silicon carbide (110) [F-43m]/lanthanum disilicate (011) heterointerface by r2SCAN+rVV10 with HSE06 band edges → valence band offset of SiC with respect to La2Si2O7 2.39 eV, conduction band offset of SiC with respect to La2Si2O7 -2.33 eV
diyttrium carbide (10-14) on a monoclinic HZO (001) [ferroelectric hafnia (100)] substrate by r2SCAN+rVV10 → d_min (film–substrate) 2.23 Å, interface dipole potential -1.22 eV
strontium titanate (100) on an OsAl2 (001) substrate by r2SCAN+rVV10 → work of separation 2.38 J/m^2, d_min (film–substrate) 1.81 Å, interface dipole potential 0.349 eV
Fm-3m LiH(100) on Fd-3m Si(100) by r2SCAN+rVV10 with HSE06 band edges → valence band offset of LiH with respect to Si -1.70 eV, conduction band offset of LiH with respect to Si 1.15 eV
PdCoO2 (0001) contact to cesium hexachloroplatinate (110), fit 2 by r2SCAN+rVV10 with HSE06 band edges (remark: this method failed a lab check: a barrier's change between two metals on one substrate) → n-type Schottky barrier height 0.408 eV, p-type Schottky barrier height 2.75 eV
arsenic triselenide (010) on a ScPtSb (110) substrate by r2SCAN+rVV10 → work of separation 0.992 J/m^2, d_min (film–substrate) 2.59 Å, interface dipole potential 0.895 eV
interface between Cu3Au (111) and La-terminated lanthanum oxyorthosilicate (010) by r2SCAN+rVV10 → equilibrium interfacial distance d0 1.86 Å
cadmium telluride (110) with a magnesium overlayer by r2SCAN with HSE06 band edges (remark: this method failed a lab check: a barrier's change between two contacts on one III–V crystal; this method failed a lab check: a barrier's change between two nitrides or other such compounds on Si or Ge) → n-type Schottky barrier height -0.228 eV, p-type Schottky barrier height 1.47 eV; vs lab value: Mg on CdTe: Schottky barrier for electrons = 0.4 eV (low-resistivity n-type)
lead (100) on an aluminum niobate (20-1) substrate, fit 2 by r2SCAN+rVV10 (remark: this method failed a lab check: work of separation) → work of separation 0.308 J/m^2
titanium monosilicide (001) on a dysprosium (0001) substrate by r2SCAN+rVV10 → work of separation 3.18 J/m^2, d_min (film–substrate) 2.91 Å, work function difference (TiSi minus Dy) 0.601 eV
Mg in Cu at 550 K by r²SCAN → Gibbs free energy of grain boundary segregation -0.465 eV, strongest segregation energy -0.618 eV, volume change per solute atom 5.38 Å3
strontium titanate (110)/Rb2PtC2 (10-10) heterointerface by r2SCAN+rVV10 with HSE06 band edges → valence band offset of SrTiO3 with respect to Rb2PtC2 -3.24 eV, conduction band offset of SrTiO3 with respect to Rb2PtC2 -1.39 eV
junction between Ga0.8125Al0.1875N and In0.25Al0.125Ga0.625N, strained to Ga0.8125Al0.1875N (10−10) by HSE06 + spin-orbit coupling (remark: this method failed a lab check: barrier for holes) → valence band offset of Ga0.8125Al0.1875N with respect to In0.25Al0.125Ga0.625N -0.350 eV
R-3m Ba2PCl(0001) on Fm-3m HfO2(111) by r2SCAN+rVV10 with HSE06 band edges → valence band offset of Ba2PCl with respect to HfO2 3.41 eV, conduction band offset of Ba2PCl with respect to HfO2 -0.207 eV
P4/mmm TiAlN2(001) [rock salt (100)] on R-3m B13C2(01-15) by r2SCAN+rVV10 → work of separation 3.11 J/m^2, d_min (film–substrate) 1.68 Å, work function difference (TiAlN2 minus B13C2) -3.74 eV
bilayer with molybdenum sulfide selenide on top of phosphorene by r2SCAN+rVV10 with HSE06 band edges (remark: this method failed a lab check: barrier for holes) → valence band offset of phosphorene with respect to MoSeS 0.878 eV